First-principles data

r2SCAN+rVV10 predicts that a free-standing (010)-cut slab of Pbca TiO₂ (brookite) containing 6 layers of metal atoms (planes indexed using lattice constants 9.2, 5.4, 5.1 Å, after adsorption of 2 HF on each face of the 47 Å² cell) (remark: the same calculation in HSE06 missed its lab check; sensitive to the arrangement of H; the k-mesh can miss a band edge) has an IE from the bulk valence band edge (higher-E_vac face) of 8.27 eV and a bulk-based ionization potential (IP) of the surface with lower E_vac of 7.88 eV.

r2SCAN predicts that polar orthorhombic (Pca21) HfO2 with Ba on 6.25% of the cation sites and compensating vacancies on 3.12% of the O sites (clamped to the polar phase's (111) plane at 0% biaxial strain, in its own lowest orientation, one quasi-random Hf30Ba2O62 cell) (remark: not checked against measurements) has a minimum pseudocubic lattice parameter of 5.028 Å, an intermediate-length cell edge in the pseudocubic setting of 5.119 Å and a longest edge of the pseudocubic cell of 5.296 Å.

G0W0@ωB97X-D3(BJ)//ωB97X-D3(BJ) gives gaseous WCl5(OEt) (name: pentachloro(ethoxo)tungsten) (remark: not checked against measurements) an electron binding energy of occupied level 19, numbered downward from the highest with degenerate levels taken together of 24.8 eV, an electron binding energy of occupied level 20, numbered downward from the highest with degenerate levels taken together of 25.0 eV, an electron binding energy of occupied level 21, numbered downward from the highest with degenerate levels taken together of 25.5 eV and an electron binding energy of occupied level 22, numbered downward from the highest with degenerate levels taken together of 32.2 eV.

r2SCAN predicts that an In atom (with a share of the trapped electrons; neighbours O at 2.05, 2.09, 2.41 and 2.50 Å; nearest metal In at 2.86 Å; 4.44 Å from the defect) at interstitial H (charge -1; as a hydroxyl; nearest metals Zn at 2.4 Å, In at 2.6 Å, In at 2.7 Å, In at 3.0 Å and In at 3.3 Å) in amorphous In-Ga-Zn-O (In:Ga:Zn = 4:1:1) (remark: not checked against measurements; a learned potential made the glass; metals trap two of the electrons, and in HSE06 such forms are almost never as stable as charge +1; includes a lasting rearrangement of the glass; without the cell's charged background, about 0.2 eV higher per unit of positive charge; with the core hole its sign may differ) has an initial-state contribution to the In 1s binding energy shift from the average over In atoms in the defect-free film of 0.06 eV and an initial-state chemical shift of the In 1s XPS binding energy from the same atom's defect-free value of 0.34 eV.